Calculated properties

Al2O3, recoiling Al atom, corundum structure, bonded to 6 O, 190-atom cell at 0 K, kicked about 3° off the line of one of its bonds, towards that neighbour, 3° from pointing at a bonded neighbour, 115° from the c axis, on a line that passes 0.1 Å from the O atom 1.9 Å ahead, one trajectory after a recoil of 39.1 eV by r2SCAN molecular dynamics → final N_vac(Al) 0.00, final N_vac(O) 1, total number of atoms left in interstitial, off-lattice or antisite positions 2, like-atom replacement count 0.00, final distance of the primary recoil atom from its original lattice site 0.1 Å